Simulation summary

Compound & Space group & System & Functional & Remark & Change in fault energy per 1% of sites, estimated for a dilute random solid solution [mJ/m²] \\
\hline
copper & Fm$\bar{3}$m, No. 225 & chromium at a substitutional copper site at the extrinsic stacking fault on the (111) plane & r2SCAN & this method missed its lab check & -0.6 \\
ruthenium & Fm$\bar{3}$m, No. 225 & Mn solute atom at an Ru lattice site, coherent TB on (111), & r2SCAN & this method missed its lab check & -0.4 \\
gold & Fm$\bar{3}$m, No. 225 & Se_Au at the (111) intrinsic stacking fault & r2SCAN & this method missed its lab check; a lower structure may be missing & -6.6 \\